[r²SCAN+rVV10] monoclinic ZrO₂(1̄11) hydroxylated to 4.5 bridged OH groups/nm², surface Zr atom (bonded to 6 O, and to Cl of the adsorbate; 1.6 Å below the adsorbate-free surface's top heavy atom) beside the adsorbed product of the step O-H* + SiH2Cl2 → O-SiH2Cl* + HCl, coverage 0.75 × 10¹⁴ cm⁻² (remark: the product may have lower forms): length of the shortest zirconium–oxygen bond = 2.04 Å, longest Zr-O bond distance = 2.29 Å, Zr–Cl bond length to the adsorbate = 2.69 Å